Benchmark for NaOH (Cmcm)

Cohesive energy
- calculated, r2SCAN meta-GGA: 3.52 eV/atom
- calculated, r2SCAN+rVV10: 3.58 eV/atom
- measured: 999.75 kJ/mol, or 3.4539 eV per atom (298 K)

Formation energy
- calculated, r2SCAN+rVV10: -1.471 eV/atom
- calculated, r2SCAN meta-GGA: -1.439 eV/atom
- measured: -425 kJ/mol, or -1.47 eV/atom (formation enthalpy, rhombic, 298 K)

Density
- calculated, r2SCAN+rVV10: 2.39 g/cm³
- calculated, r2SCAN meta-GGA: 2.32 g/cm³
- measured: 2.03 g/cm³